DFT results

formula  symmetry  system  theory  remark  result
ordered ZnSe0.5Te0.5  R3m, No. 160  (11-20)-oriented surface, slab thickness = 8.3 Å  GGA-PBEsol  -  γ_surf 0.31 J/m²
indium arsenide InAs  -  film with its surfaces parallel to the (110) planes, approximately 11 Å thick  GGA-PBEsol  -  ionization energy 4.87 eV
beta-WB  Cmcm, No. 63  (001)-oriented surface, slab thickness = 6.2 Å  r²SCAN  -  vacuum work function 4.46 eV
Si4H  -  isolated sheet, bromine replacing the outermost hydrogen  optB86b-vdW  -  ionization energy 5.49 eV
SnSi2CGe2  P3m1, No. 156  (11-20)-oriented surface, slab thickness = 3.8 Å  GGA-PBEsol  -  ionization energy 4.91 eV
SnGe3SSe3  Pm, No. 6  -  rVV10  -  lattice parameter a 4.559 angstrom; length of lattice vector b 3.957 angstrom; length of lattice vector c 11.22 angstrom
B3N2As  C2/m, No. 12  (100)-oriented surface, slab thickness = 10.8 Å  GGA-PBE  -  vacuum work function 4.91 eV
ordered CdSe0.25Te0.75  P3m1, No. 156  substitutional Sb on the Te site (site 2 of 3), doped with 8.33% antimony  WC  doubtful: the moment doesn't fit the electron count, so bands are partly filled on this k-mesh  total spin moment m_s of the cell 0.555 μ_B; maximum local spin moment 0.208 μ_B
ScBiSb2Se3Te3  Pm, No. 6  -  HSE  -  computed minimum direct energy gap 1.137 eV
TaVO5  P21/m  (010) surface, 9.3 Å film  r2SCANh  -  CBM depth below vacuum 4.84 eV
CoNi3Si8  Pm-3m  Al substituting for Si, 12.5% Al  GGA-PBEsol  doubtful  electronic density of states near the Fermi level (within about 0.4 eV) 0.230 states/eV per atom
intermetallic Ti4FeCo3  Im-3m, No. 229  -  GGA-PBEsol  -  density 6.997 g/cc; average distance from each atom to its closest neighbor 2.538 angstrom; lattice parameter a 5.861 angstrom; mean bond length at the Fe site for 8-fold coordination 2.538 angstrom; mean bond length at the Co site for 8-fold coordination 2.538 angstrom
calcium chloride CaCl2  Fm-3m, No. 225  (110)-oriented surface, slab thickness = 7.0 Å  GGA-PBEsol  -  CBM depth below vacuum 1.70 eV
Fe2Ni  P-3m1  (0001) surface, 12.3 Å film  MACE-MPA-0 (machine-learned potential)  -  γ_surf 2.57 J/m²
Zr3CN2  P-1, No. 2  -  GGA-PBE  -  lattice parameter a 3.276 angstrom; length of lattice vector b 5.683 angstrom; length of lattice vector c 8.664 angstrom
In2AlBO6  R32, No. 155  -  GGA-PBE  -  Hill-averaged shear modulus G_H 51.92 GPa; polycrystalline Young's modulus (Hill) 138.2 GPa; highest Γ-point phonon frequency of the simulation cell 1085 cm^-1; isotropic Poisson ratio (VRH) 0.331; polycrystalline longitudinal sound velocity 6.319 km/s; polycrystalline shear wave velocity 3.179 km/s